Simulation summary

[r2SCAN meta-GGA] BCrNO (Pmc21, no. 26) (remark: without LO-TO splitting): highest optical phonon frequency at Γ = 1074 cm⁻¹
[r²SCAN+U] Ba3Mn2O6 (I4/mmm): u_rms of Ba along c at 298 K = 0.077 Å, rms thermal displacement of Ba atoms normal to the c axis at 298 K = 0.078 Å, u_rms of Mn along c at 298 K = 0.073 Å, rms thermal displacement of Mn atoms normal to the c axis at 298 K = 0.063 Å, u_rms of O along c at 298 K = 0.097 Å, rms thermal displacement of O atoms normal to the c axis at 298 K = 0.087 Å
[r²SCAN+U] GeNiO6Pt (P-31c, no. 163), 300 K: cutoff frequency for 50% of the phonon heat transport in 100 nm grains = 90 cm⁻¹, cutoff frequency for 90% of the phonon heat transport in 100 nm grains = 191 cm⁻¹
[r²SCAN+rVV10 and r²SCAN] ordered CdTe0.5Se0.5 (P3m1, no. 156): Fröhlich coupling constant α for electrons = 0.332, binding energy of the electron polaron = 7.6 meV, effective mass of the electron polaron = 0.098 mₑ, Frohlich coupling strength for holes = 0.846, hole polaron binding energy = 19 meV, hole effective mass including the polaron correction = 0.82 mₑ